Crystal & Symmetry & Case & Method & Remark & Result \\
\hline
Nb4N3 & No. 139 & Si diffusing by the vacancy mechanism, replacing niobium, with a niobium-site vacancy as its partner & r²SCAN & not checked against measurements; activation energies built on it missed their lab check & in-plane migration barrier, (001) plane 3.62 eV; upper-bound activation energy for migration in three dimensions 3.96 eV; highest transition-state energy among the impurity hops, referenced to the ground-state impurity–vacancy complex 2.15 eV \\
Zr(N(CH3)2)2Cp adsorbed on Al-terminated D023-ZrAl3(110) & - & - & RPBE//rev-vdW-DF2 & the same calculation in rev-vdW-DF2 missed its lab check & ΔE_form (ref. Zr(s), CH4(g), NH3(g), H2(g)) 8.62 eV \\
Si2N2O & No. 36 & C substituting for N neighboring C substituting for N, charge 0, spin 1, about C1 symmetry, nucleus: N with 3 Si at 1.72 to 1.73 Å, 2.83 Å from the atom with the most spin & HSE06 & - & site-projected net spin of p character (PAW sphere) 0.020 electrons \\
fluorinated monoclinic HfO2(-111) with a surface F density of 18.3 × 10¹⁴ cm⁻² & - & surface Hf atom (bonded to 7 O and F; 5.5 Å below the adsorbate-free surface's top heavy atom) beside intact adsorbed AlEt3, adsorbed at an areal density of 0.76/nm² & r²SCAN on r²SCAN+rVV10 geometries & the surface is metastable, as it has a lower form; partly dissociated, with a bond stretched by over 18%; a bond of the surface opens & net Bader charge of the hafnium atom in the ground state 2.67 e; final-state Bader charge of Hf, including the core-hole charge 2.82 e \\
Ti at the coincidence interface of Ir(111) with Ti(0001) & - & most stable solute site, one solute atom every 1.02 nm², 16:13 match of surface cells, rotated 13.9°, Ti strained 2.7% and 2.7% in-plane & r²SCAN & an idealized interface, with no sites tried inside the Ti; the interface's composition is only metastable & shortest Ti-Ir distance from the solute 2.69 Å; Ti solute charge from Bader analysis 1.61 e; Hirshfeld spin moment of the Ti solute 0.00 μ_B; titanium solute atomic volume from Voronoi analysis 14.3 Å^3 \\
4H-SiC & - & Ag interstitial defect, 4H polytype, charge 0, spin 1/2, about Cs symmetry, nucleus: Si with 4 C at 1.85 to 1.91 Å and 1 Si at 2.44 Å, 2.44 Å from the atom with the most spin & HSE06 & this charge is never the stable one & site spin magnetisation (Voronoi-cell integration) 0.046 electrons; N_s↑ − N_s↓ in the atom's PAW sphere 0.003 electrons; site-projected net spin of p character (PAW sphere) -0.001 electrons; d-orbital spin population in the atom's PAW sphere 0.016 electrons \\
Si monovacancy on C11b WSi2(101) with Si termination & - & most stable bulk-truncated termination & r²SCAN & not checked against measurements; this ideal face wouldn't be stable in equilibrium & Vineyard frequency prefactor, [010] crossing hop 29 THz; magnitude of the imaginary frequency at the saddle point, across [010] 1.3 THz \\
GeS2 in the amorphous state & - & reaction S-S + H2O → S-OH + H-S of one molecule with one S-S bond, one selected 2.06 Å bond with a low TS, the attacked S bonded to 1 S and 1 Ge, the leaving S bonded to 1 S and 1 Ge at 106° to the bond & rev-vdW-DF2 on r²SCAN+rVV10 geometries & the same calculation in r2SCAN+rVV10 missed its lab check on reaction energies; a learned potential made the glass & energy of reaction from the separated gas molecule and glass, negative when energetically favored 0.80 eV \\
low-density non-crystalline InGaZnO4 (mass density 5.24 g/cm³) & - & O atom (neighbours Ga at 1.80 Å (which has 2 O), Ga at 1.86 Å (4 O), Zn at 2.04 Å (4 O); 3.03 Å from the defect) at an O vacancy holding one H (charge 0; as H on metal; the missing O was bonded to 2 Ga and 1 Zn; nearest metals Ga at 2.1 Å, Ga at 2.5 Å, Zn at 2.7 Å, Ga at 3.4 Å and In at 3.4 Å) & HSE06 on r²SCAN geometries & not checked against measurements; a learned potential made the glass; this form is never the stable one in HSE06 & ¹⁷O isotropic hfcc -54.4 MHz; ¹⁷O hyperfine tensor eigenvalue closest to zero -37.7 MHz; ¹⁷O hyperfine principal value (intermediate in magnitude) -38.5 MHz; oxygen-17 principal hyperfine parameter A of largest magnitude -86.9 MHz \\
amorphous gallium-zinc oxide (1:5 Ga:Zn) & - & O atom (neighbours Ga at 1.95 Å (which has 4 O), Zn at 1.95 Å (4 O), Zn at 1.96 Å (4 O), Zn at 2.02 Å (4 O)), undefected host, quenched structure no. 3, broadening width 1 eV, energies corrected to reproduce the experimental peak in ZnO & r²SCAN with a full core hole & such values missed their lab check; a learned potential made the glass & oxygen K-edge XAS onset (0.25 Mb cross-section threshold) 532.58 eV; intensity-weighted mean energy of the O K-edge absorption (528–548 eV) 538.79 eV; oxygen K-edge absorption peak energy (1st of 3 peaks) 534.9 eV; position of the 2nd of 3 oxygen K-edge absorption peaks 537.1 eV; position of the 3rd of 3 oxygen K-edge X-ray absorption peaks 543.1 eV \\
single iridium adatom on aluminum (111) subjected to 1.5% in-plane biaxial compression & - & - & transition-state theory on PBEsol & not checked against measurements; the prefactor is assumed, and may be tenfold off & k_ex per path, adatom ↔ surface atom (T = 25 °C) 2800 s⁻¹; k_ex per path, adatom ↔ surface atom (T = 100 °C) 260000 s⁻¹; k_ex per path, adatom ↔ surface atom (T = 250 °C) 5.1e+07 s⁻¹; k_ex per path, adatom ↔ surface atom (T = 400 °C) 1e+09 s⁻¹ \\
solid Gd(bipy)(hfac)3 & - & molecular crystal, space group P-1, 4 formula units per primitive cell, hypothetical packing copied from the Tb analogue, an ordered model of a disordered crystal & rev-vdW-DF2 & - & ⟨Gd–O⟩ 2.368 Å; ⟨Gd–N⟩ 2.529 Å; shortest F···H contact between neighbouring molecules 2.38 Å; shortest F···C contact between neighbouring molecules 3.01 Å; shortest N···C contact between neighbouring molecules 3.25 Å; shortest Gd···F contact between neighbouring molecules 4.25 Å \\
OH/H-terminated Ge(100)-(2×1) (one of each per dimer, all OH on the same side of the dimer row) & - & C atom (in C8H25HfN4; bonded to 3 H and N; C-N 1.45 Å; one of 4 alike) of reacted Hf(NMe2)4 (turned into C8H26HfN4O (with H2O from the slab, on Ge and O)), adsorbed at an areal density of 0.78/nm² & r²SCAN ΔSCF on r²SCAN+rVV10 geometries & its lab check passed, but had no case like this; other products may be lower & C 1s BE (vs. E_vac of the adsorbate-free surface, one-point calibration to experiment) 289.76 eV \\
α-cristobalite SiO2(101) surface with a single-silanol density of 4.9 nm⁻² & - & reaction O-Co(iPr-amd)* + H2O → O-Co(OH)* + HiPr-amd (co-reactant's ligand exchange; following O-H* + Co(iPr-amd)2 → O-Co(iPr-amd)* + HiPr-amd; the grafted Co is bonded to one O and one OH of the surface; iPr-amd = N,N'-diisopropylacetamidinato), A = 1.63 nm² per surface cell & transition-state theory on RPBE//r²SCAN+rVV10 & r2SCAN+rVV10 missed its lab check on barriers; a lower path may exist; the products lie above the transition state; the reference surface isn't in its lowest form; the reference surface relaxed to a lower form & log10 k (s⁻¹) for barrier crossing from the adsorbed state, 100 °C 11.8; log10 k (s⁻¹) for barrier crossing from the adsorbed state, 200 °C 12.0; log10 k (s⁻¹) for barrier crossing from the adsorbed state, 300 °C 12.1 \\
Si & - & substitutional S atom neighboring a substitutional Te atom, charge +1, spin 1/2, about Cs symmetry, nucleus: Si with 1 S at 2.29 Å and 3 Si at 2.33 to 2.36 Å, 3.97 Å from the atom with the most spin & DD-PBE0 on HSE06 geometries & probably depends on the cell's size; sensitive to the k-mesh; the isotropic part lacks core polarization & isotropic hyperfine interaction with the ²⁹Si nucleus -16.6 MHz; anisotropic ²⁹Si hyperfine constant b (A∥ = a + 2b) -7.14 MHz \\
β-Si3N4(0001) with 6.0 NH2/nm² and 6.0 NH/nm² & - & band of the C-H stretch of CH3 bonded to N (one mode per cell) at the reacting site after the step N-Hf(NH2)(NEtMe)2* + NH3 → N-Hf(NH2)2(NEtMe)* + HNEtMe (earlier: Hf(NEtMe)4 binds at N-H and loses NEtMe as HNEtMe, then NH3 replaces the grafted group's NEtMe with NH2, releasing HNEtMe), in-plane cell area of 1.5 nm² & PBEsol & the product may have lower forms & bond length averaged over the stretching bonds 1.113 Å \\